{"compound": "As dangling bond (back-bonded to two Ga) near the Al2O3/As-terminated GaAs(001) interface", "system": "0.7 Å into the GaAs from interface 1, the upper As-terminated (001) face of GaAs against Al2O3, total charge -1, reaction: As-H + H in a bond of the channel → bare As + H2", "method": "HISS", "remark": "one path at one site in one model; the bonds that change differ from those named; the H2 is bound to the site; an end point may not be fully relaxed; the path dips below its end; not checked against measurements", "energy of the final state relative to the neutral dangling bond alone, H2 in the gas and an electron at the conduction edge of GaAs [eV]": -0.75}